Simulation summary

Formula & Space group & Case & Method & Remark & Result \\
\hline
Σ9 (771)/(-5-57)[1-10] asymmetric tilt grain boundary in rock-salt MgO & - & - & r²SCAN & not checked against measurements & work of decohesion to relaxed, pristine free surfaces 4.27 J/m^2; bulk work of separation W$_{sep}$ for the same planes as the GB 6.95 J/m^2 \\
aqueous-phase oxidation of SiF$_{3}$-SiH$_{2}$SiH$_{3}$ (a model cluster for silicon) by HO$_{2}$⁻ at the Si-Si bond & - & microsolvated by 3 additional H2O, c(etchant) = 1 mol/L, oxidation in multiple steps & LC-ωPBE-D3(BJ)/SMD//B3LYP-D4 & this method missed its lab check & Gibbs energy of the fourth transition state relative to the separated reactants (2 Si-O bonds form, Si-Si breaks, O-O breaks and H transfer, 25 °C) 5.0 kJ/mol; ΔG of the product complex vs. separated reactants (25 °C) -589.4 kJ/mol \\
monoclinic Ga$_{2}$O$_{3}$ & - & vacancy–Li complex ($\mathrm{V_{O}}$–$\mathrm{Li_{Ga}}$), charge -1, spin 1/2, on the O site with 3 Ga at a mean 1.91 Å and the Ga site with 6 O at a mean 2.00 Å, about C1 symmetry, nucleus: O with 3 Ga at 1.85 to 1.91 Å, 3.45 Å from the atom with the most spin & r2SCAN on HSE06 geometries & this charge is never the stable one & e²qQ/h for ¹⁷O 6.76 MHz; net spin within the atom's Voronoi cell 0.019 electrons \\
OH-terminated α-cristobalite SiO$_{2}$(101) with 4.9 single Si-OH groups per nm² & - & band of the Si-O stretch of OH bonded to Si (the higher in wavenumber of 2 such; one mode per cell) at the reacting site after the step O-SiH3* + H2O → O-SiH2(OH)* + H2 (earlier: SiH3(NiPr2) binds at O-H and loses NiPr2 as HNiPr2), slab model with a cell area of 1.6 nm² & GGA-PBEsol & not checked against measurements; the product may have lower forms; rough, from few k-points & IR band intensity per simulation cell (sum over both field directions parallel to the surface) 82 km/mol \\
heavily Mn-doped 4H-SiC (P6_3mc) with 6.25% substitution on the C sublattice (3.0×10²¹ cm⁻³) & - & ordered neutral dopants, h site next to 4 Si, undoped-host r2SCAN lattice, site symmetry Cs, no SOC & r²SCAN & not checked against measurements; another form is close in energy, and other methods may prefer it & mean energy of the majority-spin Mn d level in the conduction band relative to the VBM 3.65 eV; bottom of the Mn d level in the majority-spin channel of the conduction band, relative to the valence band maximum 2.45 eV; top of the Mn d level in the majority-spin channel of the conduction band above the valence band maximum 5.42 eV; filling fraction of the majority-spin Mn d state in the conduction band 0.0 %; Mn weight of the majority-spin Mn d level in the conduction band 39 % \\
amorphous Ga-Zn oxide (Ga:Zn = 1:5) & - & Zn atom (bonded to 4 O and 1 H; to 4 O without the defect; 1.74 Å from the defect) at interstitial H (charge -1; as H on metal; nearest metals Zn at 1.7 Å, Zn at 1.7 Å, Zn at 2.2 Å, Zn at 2.8 Å and Zn at 3.4 Å) & HSE06 on r2SCAN geometries & such values missed their lab check; a learned potential made the glass; usually not the lowest form at this charge & ⁶⁷Zn quadrupole coupling constant (C_Q) 14.0 MHz \\
β-Si3N4(0001) with 6.0 NH2 and 6.0 NH per nm² & - & band of the wag of NH2 bonded to Hf (2 modes per cell) at the reacting site before the step N-H* + N-Hf(NH2)3* → (N)2Hf(NH2)2* + NH3 (earlier: HfCl4 binds at N-H and loses Cl as HCl, then NH3 replaces the grafted group's Cl with NH2, releasing HCl (three times)), 1.5 nm² cell & rev-vdW-DF2 & not checked against measurements; less sure, as it couples to atoms that were held & per-cell infrared absorption intensity for light polarized normal to the surface 9.4 km/mol \\
C_O + H near the interface of amorphous HfO$_{2}$ on amorphous InGaZnO$_{4}$ & - & 3.7 Å into the a-InGaZnO$_{4}$ from interface 2 & HISS & one site in one model; one charge is only metastable; the glass itself may hold the carrier; the passivant doesn't stay bonded at the defect; includes a wider rearrangement of the stack; its depth differs with its charge; the same calculation in HSE06 missed its lab check & ε(+5/+3) − E$_{VBM}$, a-InGaZnO$_{4}$ 4.40 eV \\
monoclinic ZrO$_{2}$, space group P21/c & - & in-plane lattice fixed to the polar phase's (101) plane at -2% biaxial strain, most stable orientation of this phase & r2SCAN+rVV10 & the monoclinic phase is strongly distorted & average QTAIM atomic charge of O -1.34 e \\
the reaction NH2NH* → NHNH* + H* on Pt(111) & - & - & optB88-vdW//rev-vdW-DF2 & the same calculation in rev-vdW-DF2 missed its lab check & E$_{TS}$ − E$_{IS}$, with the adsorbed reactant as initial state 1.00 eV \\
zinc-blende SiGe & F-43m & Ag on Si's site, an ordered alloy, charge -2, spin 1/2, about C1 symmetry, nucleus: Si with 4 Ge at 2.39 to 2.41 Å, 6.06 Å from the atom with the most spin & r2SCAN on HSE06 geometries & the isotropic part lacks core polarization & ²⁹Si a$_{iso}$ -22.2 MHz; anisotropic HF interaction constant b for ²⁹Si (defined by A∥ = a + 2b) -3.24 MHz \\
amorphous oxide with a metal composition of In:Ga:Zn = 10:1:1 & - & O atom (of a hydroxyl; neighbours Ga at 1.94 Å (which has 5 O), In at 2.31 Å (4 O), In at 2.52 Å (6 O); H at 0.992 Å; 0.99 Å from the defect) at interstitial H (charge -1; as a hydroxyl; nearest metals Ga at 2.5 Å, In at 2.7 Å, In at 2.9 Å, In at 2.9 Å and In at 2.9 Å) & r2SCAN ΔSCF & a learned potential made the glass; metals trap two of the electrons, and in HSE06 such forms are almost never as stable as charge +1; without the cell's charged background, about 0.2 eV higher per unit of positive charge & O 1s XPS binding energy shift vs. the mean over O atoms in the defect-free film 0.66 eV \\
amorphous oxide with a metal composition of In:Ga:Zn = 1:2:1 & - & Ga atom (bonded to 4 O at 1.79 to 1.95 Å), no defects, quench #6 & LAK on r2SCAN geometries & such values missed their lab check; a learned potential made the glass & ⁷¹Ga NMR quadrupolar coupling parameter C_Q -23.8 MHz \\
[Ni(CH$_{2}$N$_{5}$)$_{2}$(H$_{2}$O)$_{4}$] = [Ni(CH$_{2}$N$_{5}$)$_{2}$(OH)(H$_{2}$O)$_{3}$]⁻ + H⁺ in aqueous solution & - & ligand, in any protonation state: 5-aminotetrazolate & ωB97M-V/C-PCM//B3LYP-D4 with no outer waters and a literature proton hydration energy & the same calculation in ωB97M-V/SMD missed its lab check; a species may have a lower form & pK_a at 25 °C 12.0 \\
amorphous Si$_{2}$N$_{2}$O surface with 1.7 NH$_{2}$/nm², 3.4 OH/nm² and 3.4 NH/nm² & - & etch step (*O)SiF3 + HF(g) + HF(g) → *OH + HF(g) + SiF4(g) (HF breaking the last Si-O back bond, with a second HF as the proton's relay; once the site has reacted with 2 HF; the site also has a dative bond to *NH2), reacting Si with initial Si–F 1.64, 1.64, 1.67 Å, Si–N 1.75 Å and Si–O 1.77 Å, 1.77 Å bond cleaved, 1.18 nm² supercell & r2SCAN+rVV10 & its edge-sharing tetrahedra may be unusually reactive; one patch of a glass that a learned potential made; one site of one small amorphous model; the reference surface relaxed to a lower form; the surface is metastable, as it has a lower form & theoretical thin-slab band gap including surface states after the reaction step and removal of any gaseous product 4.26 eV \\
a Ga dangling bond (backed by three N) with Ge in place of the Ga near the interface of SiO2 on the polar faces of Al0.25Ga0.75N & - & 0.6 Å into the Al0.25Ga0.75N from interface 1, the metal face, (0001), of Al0.25Ga0.75N against SiO2 & HSE & one site in one model & net magnetic moment (spin only) in charge state +2 0.00 μ_B; d$_{min}$ of the Ge atom (bond to N, q = +2) 1.805 Å; atomic charge of Ge in the intrinsic atomic orbital basis, charge state +2 1.34 e \\
Cl-passivated Ge(110) & - & reaction PH3(g) + Cl* → PH2* + HCl(g) (exchange with a surface group; the two bonds swap partners) at a surface Ge atom, 1.36 nm² simulation cell & transition-state theory on r2SCAN+rVV10 & not checked against measurements; includes the strain of a crowded layer & log10 of the number of barrier crossings per second per free site from the gas at 1 Torr, 300 °C -15.6; log10 of the number of barrier crossings per second per free site from the gas at 1 Torr, 400 °C -13.0; log10 of the number of barrier crossings per second per free site from the gas at 1 Torr, 500 °C -11.1; log10 of the surface reaction rate constant in s⁻¹, starting from the adsorbed state, at 300 °C -8.7; log10 of the surface reaction rate constant in s⁻¹, starting from the adsorbed state, at 400 °C -6.0 \\
a-GaZnO (Ga:Zn = 2:1) & - & Ga atom (bonded to 4 O; 3.04 Å from the defect) at interstitial H (charge -1; as H on metal; nearest metals Ga at 1.6 Å, Zn at 1.9 Å, Ga at 3.0 Å, Ga at 3.3 Å and Ga at 3.6 Å) & r²SCAN & such values missed their lab check; a learned potential made the glass; usually not the lowest form at this charge; includes a lasting rearrangement of the glass & ⁷¹Ga NMR quadrupolar coupling parameter C_Q -12.6 MHz; η$_{Q}$ 0.36 \\
amorphous In-Zn oxide (In:Zn = 1:5) & - & Zn atom (bonded to 4 O; 2.18 Å from the defect) at an O vacancy (charge 0; the missing O was bonded to 4 Zn; nearest metals Zn at 1.6 Å, Zn at 1.8 Å, Zn at 1.8 Å, Zn at 2.2 Å and Zn at 2.7 Å) & r²SCAN & such values missed their lab check; a learned potential made the glass; it may ionize in a larger cell & ⁶⁷Zn quadrupole coupling constant (C_Q) 18.2 MHz; η$_{Q}$ 0.47 \\
clean InAs(111)B-2×2 & - & reaction SiH4(g) → SiH3* + H* (dissociative adsorption) at two atoms of one trimer (bare As and bare As), 1.92 nm² cell & rev-vdW-DF2//r2SCAN+rVV10 & r2SCAN+rVV10 missed its lab check on barriers; other bonds change too & activation energy of the reverse reaction 0.55 eV \\
bare Au(111) surface & - & ordered monolayer of the thiol C11H24OS (R-SH → RS* + ½ H2, R = 11-hydroxyundecyl), grafting density 3.92 molecules/nm², 2 per simulation cell & optB88-vdW on rev-vdW-DF2 geometries & not checked against measurements; without the metal adatoms that real thiolates bind; without the herringbone reconstruction & reaction energy per molecule relative to the uncoated surface and gas-phase molecules (negative = favorable) -1.81 eV \\
c-BN & - & Mg atom occupying a B lattice site, μ$_{tot}$(q = +1) = 2 μB, μ$_{tot}$(q = 0) = 1 μB & r²SCAN & one charge would lose its carrier to a band; depends on the cell's size & total mass-weighted distortion ΔQ (+1/0) 0.23 amu^½ Å; ΔR$_{max}$ between charge states +1 and 0 0.02 Å \\
a-InZnO (In:Zn = 1:2) & - & Zn atom (bonded to 4 O; 3.77 Å from the defect) at two interstitial H from a split H2 (charge 0; as one H on metal and a hydroxyl; the metals nearest to either H are Zn at 1.6 Å, Zn at 2.4 Å, Zn at 2.4 Å, Zn at 2.5 Å and In at 2.6 Å) & r²SCAN & not checked against measurements; a learned potential made the glass; with the core hole its sign may differ & Zn 1s binding energy shift in the initial-state approximation, relative to the Zn mean in the pristine film -0.12 eV; Zn 1s binding energy shift in the initial-state approximation, relative to the same atom without the defect -0.07 eV \\
Zr(CH$_{3}$O)(CH$_{3}$) on aluminum-terminated D0₂₃-structured ZrAl$_{3}$(110) & - & - & rev-vdW-DF2 & - & shortest interfacial Zr–Al bond, adsorbate Zr to surface Al 2.82 Å; shortest interfacial C–Al bond, adsorbate C to surface Al 2.21 Å; d(Zr–C) in the adsorbate 2.34 Å; d(Zr–O) in the adsorbate 1.93 Å; d(C–O) in the adsorbate 1.41 Å \\